alpha-Al2O3 (R-3c), V on Al's site, charge +2 | HSE | on-site force constant of V (softest direction) 30.4 eV/Å² | on-site force constant of V (intermediate direction) 37.1 eV/Å² | on-site force constant of V (stiffest direction) 37.1 eV/Å²